Computed values

crystal, symmetry, system, theory, remark, result
AgInSn(11-20) surface, R3m, 5.0 Å thin film, DFT-r2SCAN, doubtful, density of states N(E) averaged over approximately EF ± 0.2 eV 0.486 states/eV per atom
Ti2Ni3Si4(11-20) surface, P-3m1, 7.6 Å thin film, DFT-HSE06, -, density of states N(E) averaged over approximately EF ± 0.2 eV 0.311 states/eV per atom
Ba3Pd3Cu, -, "(001) film, about 15 Å thick, orientation given in the ordered crystal's axes, with rhodium in place of the outermost palladium", DFT-r2SCAN, -, density of states N(E) averaged over approximately EF ± 0.2 eV 0.490 states/eV per atom
Ir3Pt(11-20) surface, R-3m, 8.2 Å thin film, DFT-PBEsol, -, density of states N(E) averaged over approximately EF ± 0.2 eV 1.233 states/eV per atom
Sc2Ti2Ge2N(100) surface, I4/mmm, 6.0 Å thin film, DFT-HSE06, -, density of states N(E) averaged over approximately EF ± 0.2 eV 0.549 states/eV per atom
BaAg2VS4(010) surface, I222, 10.5 Å thin film, DFT-HSE06, "doubtful: the run may have ended in a false, metastable or unconverged electronic or spin state", density of states N(E) averaged over approximately EF ± 0.2 eV 0.119 states/eV per atom; highest spin moment of any atom 1.725 μB
TiTa(100) surface, P4/nmm, 11.4 Å thin film, DFT-PBEsol, -, density of states N(E) averaged over approximately EF ± 0.2 eV 1.533 states/eV per atom
NbNiB2(001) surface, Pnma, 4.1 Å thin film, DFT-r2SCAN, -, density of states N(E) averaged over approximately EF ± 0.2 eV 0.578 states/eV per atom
SrCa2Zn2(100) surface, I4/mmm, 4.9 Å thin film, DFT-PBEsol, -, density of states N(E) averaged over approximately EF ± 0.2 eV 0.734 states/eV per atom
Mg3In2Ga, -, "(010) film, ~14 Å slab cut parallel to {110} of the tetragonal parent structure, with Al occupying the outermost Ga sites", HISS, doubtful, density of states N(E) averaged over approximately EF ± 0.2 eV 0.343 states/eV per atom
RuPtNi2, I-4m2, -, HISS, -, density of states N(E) averaged over approximately EF ± 0.2 eV 0.553 states/eV per atom; average Fermi velocity 4.903 10⁵ m/s
PdAuAl4, P4/mmm, -, TM, -, density of states N(E) averaged over approximately EF ± 0.2 eV 0.349 states/eV per atom
Hf3Al2(100) surface, P4_2/mnm, 11.2 Å thin film, DFT-HSE06, -, density of states N(E) averaged over approximately EF ± 0.2 eV 0.749 states/eV per atom
V4Fe5Al, P4/mmm, -, DFT-PBEsol, -, density of states N(E) averaged over approximately EF ± 0.2 eV 1.011 states/eV per atom; electron spin polarization in an energy window around EF 60.28 %; Hill-averaged shear modulus GH 89.19 GPa; modulus of elasticity (Hill average) 237.3 GPa; c11 345.2 GPa; c12 167.0 GPa
PdNi2P, -, "(010) film, around 8 Å in thickness, indices relative to the ordered structure's axes", DFT-PBEsol, -, density of states N(E) averaged over approximately EF ± 0.2 eV 0.634 states/eV per atom
PuNiC2, Amm2, "(010) surface, 6.8 Å film", HSE03, -, density of states N(E) averaged over approximately EF ± 0.2 eV 0.223 states/eV per atom; electron spin polarization in an energy window around EF 12.03 %; highest spin moment of any atom 4.633 μB
PdNi4, -, "(110) film, film thickness ~9 Å, {100}-oriented with respect to the parent cubic axes, Au in place of the outermost Pd", DFT-PBEsol, -, density of states N(E) averaged over approximately EF ± 0.2 eV 1.621 states/eV per atom; electron spin polarization in an energy window around EF -80.61 %; highest spin moment of any atom 0.765 μB
Pd3AuSn6, R-3m, "(11-20) surface, 8.8 Å film", DFT-HSE06, doubtful, density of states N(E) averaged over approximately EF ± 0.2 eV 0.339 states/eV per atom
CsCl-type BeCu(110) surface, -, 9.4 Å thin film, DFT-PBEsol, -, density of states N(E) averaged over approximately EF ± 0.2 eV 0.265 states/eV per atom
Sc2Cu2Zn3(100) surface, C2/m, 12.5 Å thin film, DFT-PBEsol, -, density of states N(E) averaged over approximately EF ± 0.2 eV 0.730 states/eV per atom
AgAl(001) surface, Fd-3m, 6.0 Å thin film, DFT-r2SCAN, doubtful, density of states N(E) averaged over approximately EF ± 0.2 eV 0.318 states/eV per atom
Zr2Ni7, C2/m, "(001) surface, 17.9 Å film", SOGGA, -, density of states N(E) averaged over approximately EF ± 0.2 eV 1.036 states/eV per atom
MgSc2Pd4Sn, R-3m, -, DFT-HSE06, -, density of states N(E) averaged over approximately EF ± 0.2 eV 0.285 states/eV per atom
Pd2AuCu2(001) surface, C2/m, 12.9 Å thin film, TASK, doubtful, density of states N(E) averaged over approximately EF ± 0.2 eV 0.276 states/eV per atom